YIrGa(001) [Pnma, orthorhombic], film 15.4 angstroms in thickness by DFT (PBEsol) → density of states within about 0.2 eV of the Fermi level 0.658 states/eV per atom
BaIn2Ga(010) [Amm2, orthorhombic], film 5.0 angstroms in thickness by r2SCAN+SOC → density of states within about 0.2 eV of the Fermi level 0.561 states/eV per atom
Y5PtS4 [I4/mmm], (100) surface, 7.8 Å film by DFT (PBEsol) → density of states within about 0.2 eV of the Fermi level 0.639 states/eV per atom
Ca2Ir2InSn3 [Cm, monoclinic] by SOGGA → density of states within about 0.2 eV of the Fermi level 0.405 states/eV per atom
Nb3Ir4Zn(110) [P4/mmm, tetragonal], film 6.1 angstroms in thickness by HSE12 → density of states within about 0.2 eV of the Fermi level 0.598 states/eV per atom
Ta7V6(10-11) [R-3m, rhombohedral], film 4.3 angstroms in thickness by DFT (PBEsol) → density of states within about 0.2 eV of the Fermi level 1.572 states/eV per atom
TiRhCu(110) [I4mm, tetragonal], film 11.1 angstroms in thickness by DFT (PBEsol) → density of states within about 0.2 eV of the Fermi level 0.767 states/eV per atom
RuCo2Al, (110) film, about 8 Å thick by HSEsol → density of states within about 0.2 eV of the Fermi level 0.394 states/eV per atom, spin polarisation near the Fermi level -19.59 %, largest spin moment on one atom 1.991 μB
LuAgSn [P63mc] by r2SCAN+SOC → density of states within about 0.2 eV of the Fermi level 0.138 states/eV per atom
Hf2Rh6C(111) [Fm-3m, cubic], film 18.3 angstroms in thickness by DFT (r2SCAN) → density of states within about 0.2 eV of the Fermi level 0.817 states/eV per atom
Ti5WGe2Si2(010) [Cmmm, orthorhombic], film 4.4 angstroms in thickness by HISS → density of states within about 0.2 eV of the Fermi level 0.227 states/eV per atom
Hf2CrRh(110) [P4/mmm, tetragonal], film 9.0 angstroms in thickness by DFT (r2SCAN) → density of states within about 0.2 eV of the Fermi level 0.679 states/eV per atom, spin polarisation near the Fermi level -50.72 %, largest spin moment on one atom 3.403 μB
HfNiGe2 [P4/nmm, tetragonal] by hybrid DFT (HSE06) → density of states within about 0.2 eV of the Fermi level 0.393 states/eV per atom
delta′-Ti2N(101), film 14.9 angstroms in thickness by SG4 → density of states within about 0.2 eV of the Fermi level 0.677 states/eV per atom
Ta2TiSiC4(11-20) [P3m1, trigonal], film 6.5 angstroms in thickness by DFT (PBEsol) → density of states within about 0.2 eV of the Fermi level 0.398 states/eV per atom
CsCl-type TiRu(110), film 12.9 angstroms in thickness by DFT (r2SCAN) → density of states within about 0.2 eV of the Fermi level 0.569 states/eV per atom
NiTe [R3m, rhombohedral], sheet, 2 layers thick by mBEEF → density of states within about 0.2 eV of the Fermi level 0.710 states/eV per atom
BaRhIrSn2 [I-4m2, tetragonal] by rMS-RPBEl → density of states within about 0.2 eV of the Fermi level 0.380 states/eV per atom
Ta4NbMo5 [P4/mmm, tetragonal] by TASK → density of states within about 0.2 eV of the Fermi level 0.641 states/eV per atom
BaIrAs2 [Cmcm] by vdW-DF2 → density of states within about 0.2 eV of the Fermi level 0.407 states/eV per atom
LaY4Ag(110) [P4/mmm, tetragonal], film 10.1 angstroms in thickness by r2SCAN+SOC → density of states within about 0.2 eV of the Fermi level 1.349 states/eV per atom
ZrBi [P4/nmm, tetragonal] by LDA (VWN) → density of states within about 0.2 eV of the Fermi level 0.585 states/eV per atom, mean Fermi velocity 5.013 10⁵ m/s
PdCuGa(100) [I4mm, tetragonal], film 6.2 angstroms in thickness by DFT (r2SCAN) → density of states within about 0.2 eV of the Fermi level 0.442 states/eV per atom
Pd2Sn [Pnma], (010) surface, 4.3 Å film by DFT (PBEsol) → density of states within about 0.2 eV of the Fermi level 0.766 states/eV per atom
SrRh2As2 [I4/mmm], (101) surface, 19.1 Å film by hybrid DFT (HSE06) → density of states within about 0.2 eV of the Fermi level 0.308 states/eV per atom
TaMoN [P4/nmm], (101) surface, 8.6 Å film by r2SCAN+SOC → density of states within about 0.2 eV of the Fermi level 0.490 states/eV per atom
Ti5Ru4Ga(110) [P4/mmm, tetragonal], film 6.5 angstroms in thickness by DFT (LDA) → density of states within about 0.2 eV of the Fermi level 0.941 states/eV per atom
CaMgYZn(110) [F-43m, cubic], film 5.2 angstroms in thickness by DFT (PBEsol) → density of states within about 0.2 eV of the Fermi level 0.666 states/eV per atom
Cu2HgSiSe2Te2(110) [Fmm2, orthorhombic], film 11.8 angstroms in thickness by DFT (LDA) → density of states within about 0.2 eV of the Fermi level 0.624 states/eV per atom
Ag2Al(001) [C2/c, monoclinic], film 4.6 angstroms in thickness by DFT (r2SCAN) (remark: doubtful) → density of states within about 0.2 eV of the Fermi level 0.371 states/eV per atom
CaMn2NP [Cmcm] by DFT (r2SCAN) → density of states within about 0.2 eV of the Fermi level 0.554 states/eV per atom, spin polarisation near the Fermi level 30.72 %, largest spin moment on one atom 2.477 μB
Hf2Ni4ZnIn(10-10) [P-3m1, trigonal], film 7.2 angstroms in thickness by DFT (r2SCAN) → density of states within about 0.2 eV of the Fermi level 0.536 states/eV per atom